| Crystal | Case | Functional | Remark | Isotropic ¹⁷O hyperfine coupling [MHz] | Principal ¹⁷O hyperfine value (smallest in size) [MHz] | Principal ¹⁷O hyperfine value (middle in size) [MHz] | Principal ¹⁷O hyperfine value (largest in size) [MHz] |
|---|---|---|---|---|---|---|---|
| underdense amorphous InGaZnO4 of density 4.75 g/cm³ | O atom (neighbours Ga at 1.87 Å (which has 3 O), Zn at 1.93 Å (4 O), In at 2.19 Å (5 O), In at 2.63 Å (4 O); 2.85 Å from the defect) at an O vacancy (charge +1; the missing O was bonded to 2 In and 1 Ga; nearest metals Ga at 1.8 Å, In at 2.1 Å, Zn at 3.3 Å, In at 3.5 Å and In at 3.7 Å) | r2SCAN | not checked against measurements; a learned potential made the glass; this form is never the stable one in HSE06 | -93.0 | -75.0 | -76.0 | -128 |